Computed values

r2SCAN+U run on RuCoBaO5 (space group P-1, no. 2) finished: elastic constant (C44) = 57.9 GPa, elastic constant (C55) = 72.0 GPa, elastic constant (C66) = 65.4 GPa, elastic constant (C14) = -13.1 GPa, elastic constant (C15) = 42.5 GPa, elastic constant (C16) = -27.6 GPa
r2SCAN run on Sn4TiO10 (space group P-1, no. 2) finished: shear modulus = 102 GPa, Young's modulus = 264 GPa, Poisson ratio = 0.29, density = 6.43 g/cm³, hydrostatic bulk modulus = 208 GPa, universal anisotropy index = 1.6
r2SCAN run on SnGa5Mg6 (space group Cmmm, no. 65) finished: permittivity at 633 nm (ε1) = -8.2, permittivity at 633 nm (ε2) = 13
r2SCAN run on BiAuNb (space group I4/mmm, no. 139) finished: mean Bader basin volume (Nb) = 16.1 Å³, mean Bader basin volume (Au) = 23.3 Å³, mean Bader basin volume (Bi) = 26.5 Å³
r2SCAN+U run on cubic copper oxyselenite finished: formation energy = -0.86 eV per atom
r2SCAN run on La3PdIn5 (space group P-62m) finished: quadrupole coupling size (Pd) = 6.03 MHz, highest NQR line (Pd) = 1.81 MHz
r2SCAN run on AgPd5Y3 (space group P6_3/mcm, no. 193) finished: unscreened plasma energy of free electrons = 4.46 eV, least unscreened plasma energy over polarisations = 4.25 eV, lowest plasmon = 9.65 eV, plasmonic quality −ε1/ε2 at 633 nm = 0.09, sunlight absorbed by an opaque piece = 40 %, daylight through a 10 nm film = 43 %
HSE06 run on Pb2HIO6 (space group P1, no. 1) finished: theoretical least direct gap = 4.32 eV, theoretical band gap with spin-orbit coupling = 3.90 eV, theoretical least direct gap with spin-orbit coupling = 4.05 eV
r2SCAN run on AlRhCoMn (space group F-43m, no. 216) finished: shear modulus = 95.5 GPa, Young's modulus = 241 GPa, Poisson ratio = 0.26, density = 7.83 g/cm³, hydrostatic bulk modulus = 167 GPa, universal anisotropy index = 0.82
r2SCAN run on SrAlNbO5 (space group C2/c) finished: formation energy = -3.22 eV per atom
r2SCAN run on NdLiGe2 (space group Pnma, no. 62) (remark: metallic, and in good metals electrons carry most of the heat) finished: bulk over shear modulus = 1.36, longitudinal sound speed = 4.53 km/s, transverse sound speed = 2.76 km/s, mean sound speed = 3.05 km/s, Debye temperature = 331 K, minimum lattice thermal conductivity = 0.74 W/(m K)
r2SCAN run on Co3PdSb12 (space group R-3) finished: log moment slope with log volume = 5.79, hydrostatic bulk modulus = 86.3 GPa
r2SCAN run on ZrAsSe (space group P4/nmm, no. 129) finished: mean interband ε2 from 800 to 2500 nm = 9.1
r2SCAN run on La2AgAuGe2 (space group P3m1) finished: shear modulus = 42.5 GPa, Young's modulus = 108 GPa, Poisson ratio = 0.28, density = 8.40 g/cm³, hydrostatic bulk modulus = 76.8 GPa, universal anisotropy index = 0.33
r2SCAN+U shifted to the HSE06 gap run on CrInTeO6 (space group P-31c, no. 163) finished: onset of direct absorption at 1 per μm = 3.95 eV, theoretical onset above band gap = 0.99 eV, onset of direct absorption at 10 per μm = 4.83 eV, direct absorption at 589 nm = 0.00 per μm, efficiency of an ideal solar cell 0.5 μm thick by direct absorption = 0.6 %
r2SCAN run on MoSc5N6 (space group C2/m, no. 12) finished: electrons per atom (filled shells, Sc 3d) = 1.4, band centre from the Fermi level (filled shells, Sc 3d) = -3.68 eV, electrons per atom (filled shells, Mo 4d) = 4.3, band centre from the Fermi level (filled shells, Mo 4d) = -3.29 eV, electrons per atom (filled shells, N 2p) = 4.2, band centre from the Fermi level (filled shells, N 2p) = -3.81 eV